First-principles data

PBEsol gives TaAu (P4/mmm) a calculated band gap of 0.00 eV.
HSE06 predicts that MgPb4S5 (R3m) has a calculated band gap of 1.41 eV.